Calculated properties

DFT-r2SCAN run on NiIrCaP2 (I-4m2), carbon-on-phosphorus substitution, 1 out of 10 finished: lattice constant c = 9.612 Å, average bond length at the dopant site (5 nearest neighbors) = 2.329 Å, relative change in volume per atom = -0.320 %
DFT-r2SCAN run on Sc3GaCN (P-3m1), Ge substituting for Ga, 1 in 6 (remark: doubtful: the k-mesh, or the interpolation on it, may be too coarse) finished: lattice constant c = 19.72 Å, relative change in volume per atom = -0.263 %
DFT-r2SCAN run on alpha-silver aluminum oxide, boron-on-aluminum substitution, 1 out of 7 finished: lattice constant c = 18.35 Å, relative change in volume per atom = -0.537 %
DFT-PBEsol run on BaTeSe2 (P4mm), bismuth-on-selenium substitution, Bi doping level: 3.12% finished: lattice constant c = 4.265 Å, average bond length at the dopant site (2 nearest neighbors) = 2.927 Å, relative change in volume per atom = 1.181 %